Calculated properties

| Compound | Space group | Case | Method | Remark | Result |
|---|---|---|---|---|---|
| cubic Ir (iridium) | Fm-3m | Cu_Ir-N_i pair, supercell, N_sites = 108 | PBEsol on rescaled r2SCAN geometries | not checked against measurements | E_bind for the most energetically favourable geometry found (positive if bound) 0.281 eV |
| a-In–Ga–Zn–O with cation ratio In:Ga:Zn = 3:1:2 | - | In atom (bonded to 5 O; 3.25 Å from the defect) at an O vacancy holding one H (charge +1; as H on metal; the missing O was bonded to 1 In and 2 Zn; nearest metals Zn at 1.9 Å, Zn at 2.0 Å, In at 2.1 Å, In at 3.3 Å and Ga at 3.4 Å) | DFT (r2SCAN) | not checked against measurements; a learned potential made the glass; without the cell's charged background, about 0.2 eV higher per unit of positive charge; with the core hole its sign may differ | initial-state indium 1s core-electron binding energy minus its mean value in the film without defects 0.50 eV; initial-state ΔBE(In 1s) vs. the same atom without the defect 0.10 eV |
| Ga segregant at the N-terminated Mo(110)/TiN(111) coincidence interface | - | areal solute density 1/0.98 nm⁻², commensurate 14:13 surface cells, θ = 0.8°, ε(TiN) = 0.2%, -2.7% | RPBE | the same calculation in r2SCAN missed its lab check; an idealized interface, with no sites tried inside the TiN; the fracture surfaces are metastable | free-surface minus interface segregation energy per solute atom (Rice-Wang, negative = embrittling), with the solute on the Mo fracture surface -1.27 eV |
| Ti(CH3NCH2)(N(CH3)2)3 adsorbed on the mixed Si/Ti termination of Ti5Si3(0001) | - | - | rev-vdW-DF2 | the program warned about an electronic state; some starts fell apart, so it may be short-lived | longest carbon-nitrogen bond length in the adsorbate 1.48 Å |
| orthorhombic MgZnO2 | Pmc21 | Be_Mg defect, ordered alloy | DD-RSH-CAM | - | distance between Be and its nearest neighbor O in the +2 charge state 1.58 Å; Be displacement from the ideal lattice site, charge state +2 0.28 Å; distance between Be and its nearest neighbor O in the +1 charge state 1.60 Å; Be displacement from the ideal lattice site, charge state +1 0.54 Å; distance between Be and its nearest neighbor O in the 0 charge state 1.70 Å; Be displacement from the ideal lattice site, charge state 0 0.03 Å |
| regular Hf-O bond near the interface of an orthorhombic HfO2(100) film on amorphous SiO2 | - | 0.6 Å into the orthorhombic HfO2 from interface 1, total charge 0, reaction: Hf-O + H2O → Hf-OH + H-O | DFT (r2SCAN) | one path at one site in one model; not checked against measurements | energy of the reaction-path starting point relative to the neutral site and H2O at infinite separation -0.77 eV; final-state energy relative to the isolated neutral site and gas-phase H2O -0.50 eV |
| HfZrO4 (hafnium zirconate) | Pc | Y_Zr–H_i pair, polar orthorhombic phase, Hf and Zr in alternate (001) planes, charge -2, atom: Y with 7 O at 2.22 to 2.44 Å and 1 H at 2.39 Å, part of the defect | DFT (r2SCAN) | - | ground-state Bader charge of Y 2.23 e |
| amorphous InGaO_x (In/Ga = 1/2) | - | O atom (bonded to 1 In and 2 Ga; 3.06 Å from the defect) at an O vacancy (charge 0; the missing O was bonded to 2 In and 1 Ga; nearest metals In at 1.6 Å, Ga at 1.8 Å, In at 2.7 Å, Ga at 3.0 Å and Ga at 3.3 Å) | DFT (r2SCAN) | such values missed their lab check; a learned potential made the glass | ¹⁷O quadrupole coupling C_Q (eQV_zz/h) 4.47 MHz; quadrupole asymmetry parameter η 0.76 |
| Sr single atom + V_S(top) + V_S(bottom), nearest pair, in free-standing 1T-ZrS2 monolayer | - | at its final position after adsorption | r2SCAN+rVV10 | - | net atomic charge of Sr from Bader analysis 1.55 e; nearest-neighbor Sr–S distance 2.83 Å; nearest-neighbor Sr–Zr distance 3.53 Å |
| rearranged bare monoclinic ZrO2(001) after adsorption of 2.8 HBr/nm² | - | reaction HBr(g) → HBr(surface, split or whole), A = 1.07 nm² per surface cell | HSE06//r2SCAN+rVV10 | not checked against measurements; a rebuilt layer, which a real surface needn't reach | average reaction energy from zero to this coverage -1.75 eV; coverage-averaged reaction energy, 0.9 nm⁻² → this coverage -1.42 eV |
| amorphous InGaO_x (In/Ga = 3/1) | - | O atom (bonded to 3 In and 1 Ga; 2.65 Å from the defect) at interstitial H (charge -1; as a hydroxyl; nearest metals In at 2.4 Å, In at 2.6 Å, In at 2.8 Å, In at 2.8 Å and In at 3.5 Å) | LAK on r2SCAN geometries | such values missed their lab check; a learned potential made the glass; it may ionize in a larger cell; metals trap two of the electrons, and in HSE06 such forms are almost never as stable as charge +1; includes a lasting rearrangement of the glass | ¹⁷O quadrupole coupling C_Q (eQV_zz/h) 2.33 MHz |
| amorphous InGaO_x (In/Ga = 1/5) | - | Ga atom (bonded to 4 O; 2.57 Å from the defect) at interstitial H (charge -1; as a hydroxyl; nearest metals Ga at 2.5 Å, Ga at 2.6 Å, Ga at 2.8 Å, Ga at 3.0 Å and Ga at 3.2 Å) | DFT (r2SCAN) | not checked against measurements; a learned potential made the glass; metals trap two of the electrons, and in HSE06 such forms are almost never as stable as charge +1; includes a lasting rearrangement of the glass; without the cell's charged background, about 0.2 eV higher per unit of positive charge; with the core hole its sign may differ | initial-state gallium 1s core-electron binding energy minus its mean value in the film without defects -0.06 eV; initial-state ΔBE(Ga 1s) vs. the same atom without the defect -0.02 eV |
| Ga+Lu co-substituted AlN in the zinc blende structure (cation site fractions: Ga 8.33%, Lu 8.33%) | - | zero pressure, one Al40Ga4Lu4N48 SQS | HSE06 on r2SCAN+rVV10 geometries | this method missed its lab check | theoretical VBM–CBM gap (counting any defect levels) 4.4 eV |
| amorphous Ta2O5 surface at a coverage of 4.7 OH per nm² | - | surface Ta atom (bonded to 5 O, and to O of the adsorbate; 1.9 Å below the adsorbate-free surface's top heavy atom) beside intact adsorbed MoO2Cl2, adsorbed at an areal density of 0.79/nm² | HSE06 ΔSCF on r2SCAN+rVV10 geometries | its lab check passed, but had no case like this; one small patch, and a learned potential made the glass; the surface is metastable, as it has a lower form; less sure for a transition metal in a compound | Ta 4f7/2 CLS relative to the substrate component -0.04 eV |
| one oxygen atom introduced into the amorphous Ni50Zr50 structure | - | mean of the per-cell values | DFT (r2SCAN) | not checked against measurements; a learned potential made the glass | zero-point correction to the activation energy of permeation (from triplet O2 gas) 0.00 eV |
| Li on Ti's site in amorphous Ru50Ti50 | - | mean over sites | PBEsol on r2SCAN geometries | not checked against measurements; a learned potential made the glass; only 1 site gave a value | substitution energy with bulk Li and bulk Ti as reference states 1.39 eV |
| GeS2 in the amorphous state | - | reaction S-S + NH3 → S-NH2 + H-S of one molecule with one S-S bond, at one 2.06 Å bond picked as typical, with the attacked S bonded to 1 S and 1 Ge, and the leaving S to 1 S and 1 Ge at an angle of 94° to the bond, with the molecule beside it, before it reacts | r2SCAN+rVV10 | a learned potential made the glass; other bonds change too | net charge on the attacked S by Bader partitioning -0.33 e; partial charge (Bader) on the leaving S -0.36 e; Bader charge on the N atom of the molecule -1.25 e; Bader charge on the transferred H atom 0.46 e |
| dissociation of adsorbed H2 into 2 adsorbed H on Al/Co-terminated CoAl(110) precovered with CH3 at 7.7 per nm² | - | lateral cell area: 0.91 nm² | r2SCAN+rVV10//rev-vdW-DF2 | the same calculation in rev-vdW-DF2 missed its lab check on clean surfaces' barriers; the slab's lower magnetic state isn't used | E_a,rev (from separately adsorbed products) 2.32 eV; transition-state energy relative to the gas-phase reactant 1.08 eV |
| breaking of the Si-Ge bond in a cluster model of SiGe, Si(OH)2F-GeH3, on reaction with OH⁻ in the aqueous phase | - | 3 additional explicit H₂O, etchant at 1 mol L⁻¹, associative reaction path | LC-ωPBE-D3(BJ)/SMD//B3LYP-D4 | this method missed its lab check; the change with temperature is unreliable; ωB97M-V's barriers for Ge and SiGe are far above those from measured etch rates | log10 of the per-bond transition state theory rate in s⁻¹ at 80 °C in 1 M etchant 4.9 |
| C6H6 adsorbed on Mo(321) precovered with 16.2 O per nm² | - | 1.11 nm² cell | rev-vdW-DF2 | this method missed its lab check on clean surfaces | E_ads (negative if bound) -0.63 eV |
| α-cristobalite SiO2(101) with 4.9 single silanols per nm² | - | reaction O-Mn(C5H5)* + H2O → O-Mn(OH)* + CpH (co-reactant's ligand exchange; following O-H* + MnCp2 → O-Mn(C5H5)* + CpH; the grafted Mn is bonded to one O and one OH of the surface), 1.63 nm² cell | ωB97M-V//r2SCAN+rVV10 | r2SCAN+rVV10 missed its lab check on barriers; a lower path may exist; the reference surface isn't in its lowest form; the reference surface relaxed to a lower form | energy barrier measured from the adsorbed state 0.86 eV; TS energy vs. separated reactants 0.11 eV; activation energy of the reverse reaction starting from the adsorbed products 0.63 eV; ΔE‡_overall, largest rise from any state to a subsequent one, desorption step included 0.95 eV |
| gas-phase ligand exchange PtH2(MeCp)(CH3) + SiH4 → PtH3(MeCp) + SiH3CH3 | - | - | transition-state theory with Eckart tunneling on PBE0-D3(BJ)//ωB97X-D3(BJ) | not checked against measurements; a far lower saddle may exist | decadic logarithm of the reaction rate constant in cm³ per molecule per second at 100 °C in the high-pressure limit -38.6; decadic logarithm of the reaction rate constant in cm³ per molecule per second at 200 °C in the high-pressure limit -33.3; decadic logarithm of the reaction rate constant in cm³ per molecule per second at 300 °C in the high-pressure limit -29.8; decadic logarithm of the reaction rate constant in cm³ per molecule per second at 400 °C in the high-pressure limit -27.4 |
| 2H-aluminium nitride | - | Ge_Al–O_N pair, charge 0, Cs symmetry, atom: the defect's O, with 3 Al as neighbours | PBEsol at r2SCAN's lattice | - | Einstein wavenumber ν̃_E in the stiffest direction with the remaining atoms held fixed 620 cm⁻¹ |
| bare amorphous InGaZnO4 | - | one impact of a neutral 15 eV Ar atom, incident along the normal, aimed at a point 0.1 Å from the middle of the widest gap between the top atoms, trajectory axis 1.13 Å from O sitting 1.8 Å below the top and 1.83 Å from Zn sitting 2.4 Å below the top, slab temperature 0 K | r2SCAN molecular dynamics | one trajectory, not a mean; a learned potential made the glass | Ar projectile depth at deepest penetration (from the topmost host atom, positive downward) 2.57 Å; smallest projectile–Ga internuclear distance during the collision 2.85 Å; smallest projectile–In internuclear distance during the collision 2.14 Å; smallest projectile–O internuclear distance during the collision 1.90 Å; smallest projectile–Zn internuclear distance during the collision 2.01 Å |
| cubic OsAl | Pm-3m | Pd_Al defect | DFT (r2SCAN) | not checked against measurements | solution energy of Pd relative to bulk Pd and bulk Al 2.27 eV |
| monoclinic hafnium(IV) oxide | - | W_Hf–Y_Hf pair, charge -1, spin 1, about C1 symmetry, nucleus: O with 1 W at 1.99 Å, 1 Hf at 2.03 Å and 1 Y at 2.29 Å, 1.99 Å from the atom with the most spin | r2SCAN on HSE06 geometries | in a test radical the isotropic part was over 25% off the all-electron value | isotropic ¹⁷O hyperfine constant A_iso -3.39 MHz; uniaxial hyperfine constant b of the oxygen-17 nucleus (A∥ = a + 2b) -2.44 MHz |
| gaseous Ti(SiMe3)Cl3 | - | name: trichloro(trimethylsilyl)titanium | G0W0@ωB97X-D3(BJ)//ωB97X-D3(BJ) | not checked against measurements | binding energy of occupied level 1, counted from the highest, with levels of like energy grouped 8.9 eV; binding energy of occupied level 2, counted from the highest, with levels of like energy grouped 11.3 eV; binding energy of occupied level 3, counted from the highest, with levels of like energy grouped 11.6 eV; binding energy of occupied level 4, counted from the highest, with levels of like energy grouped 12.1 eV; binding energy of occupied level 5, counted from the highest, with levels of like energy grouped 12.3 eV; binding energy of occupied level 6, counted from the highest, with levels of like energy grouped 12.9 eV |
| gaseous LaCl2I | - | name: dichloroiodolanthanum | binary-encounter-Bethe (BEB) theory on G0W0 levels//ωB97X-D3(BJ) | not checked against measurements | total EI cross section (10 eV) 0.0200 Å²; total EI cross section (12 eV) 1.27 Å²; total EI cross section (15 eV) 4.75 Å²; total EI cross section (20 eV) 9.22 Å²; total EI cross section (30 eV) 14.4 Å²; total EI cross section (50 eV) 17.8 Å² |
| cubic C (carbon) | Fd-3m | Be_C–Ge_C pair, charge -1, spin 1/2, about C3v symmetry, nucleus: C with 3 C at 1.51 to 1.53 Å and 1 Be at 1.61 Å, 2.52 Å from the atom with the most spin, mean of 3 alike | r2SCAN on HSE06 geometries | - | atomic spin population (Voronoi partitioning) 0.067 electrons |
| CH3CH2O adsorbed on Rh(111) precovered with 1.3 hfac per nm² | - | 1.57 nm² cell, hfac: hexafluoroacetylacetonate | rev-vdW-DF2 | this method missed its lab check on clean surfaces | formation energy w.r.t. CH4(g) + H2O(g) + H2(g) 0.96 eV |
| monoclinic HfO2(001) slab confined between the (001) faces of two Ti3AlC electrodes | - | O atom (bonded to 4 Hf at 2.11 to 2.37 Å; 3.7 Å from the defect's centre; 4.3 Å into the monoclinic HfO2(001) from the electrode's outer plane) at H on O's site (1.6 Å into the monoclinic HfO2(001) from the electrode's outer plane) in a stack | r2SCAN ΔSCF | atoms' shifts narrowly missed their lab check; one small model of the interface; the stack's own moments are left out; the oxide's binding energies are probably too high | O 1s BE (vs. E_F, calibrated to one measured line) 531.69 eV |
| amorphous GaZnO_x (Ga/Zn = 1/2) | - | mean spectrum of 8 random O atoms, melt-quench model no. 2, without defects, 1 eV smearing, energy calibration from the experimental ZnO peak position | r2SCAN with a full core hole | such values missed their lab check; a learned potential made the glass | oxygen K-edge XAS onset (0.25 Mb cross-section threshold) 532.37 eV; intensity-weighted mean energy of the O K-edge absorption (528–548 eV) 538.64 eV; photon energy hν of the single maximum in the O K-edge photoabsorption cross-section 534.5 eV |